First-principles data

tetragonal Ta₂O₅ (space group I4/mmm) | DFT (r2SCAN) (remark: doubtful: it includes the strain energy of another functional's geometry) | total energy with respect to the Cmmm structure 154.9 meV per atom
PbSrZr2O6 (space group P4/mmm) | DFT (LDA) | total energy with respect to the Cmmm structure 41.14 meV per atom
RuFe (space group Pm-3m) | DFT-PBEsol (remark: doubtful: it includes the strain energy of another functional's geometry) | total energy with respect to the Cmmm structure -92.95 meV per atom
tetragonal MnFe₃ (space group P4/mmm) | DFT (r2SCAN) (remark: doubtful: it includes the strain energy of another functional's geometry) | total energy with respect to the Cmmm structure 1.01 meV per atom
cubic PbBi (space group Pm-3m) | DFT-PBE (remark: doubtful) | total energy with respect to the Cmmm structure 8.93 meV per atom
B2 W₀.₅Mo₀.₅ (space group Pm-3m) | SevenNet-0 (machine-learned potential) | total energy with respect to the Cmmm structure 11.71 meV per atom
rhombohedral CoAg (space group R-3m) | DFT-PBEsol (remark: doubtful: it includes the strain energy of another functional's geometry) | total energy with respect to the Cmmm structure -56.25 meV per atom
CoFe (space group R-3m) | EAM (force field) | total energy with respect to the Cmmm structure 38.13 meV per atom
orthorhombic VSi (space group Amm2) | MACE-MPA-0 (machine-learned potential) (remark: doubtful: it relaxed to a cell whose proportions differ from the given one's by over 8%) | total energy with respect to the Cmmm structure -3.38 meV per atom
tetragonal ordered Mg₀.₇₅Zn₀.₂₅O (space group P4/mmm) | revPBE (remark: doubtful: it includes the strain energy of another functional's geometry) | total energy with respect to the Cmmm structure 0.74 meV per atom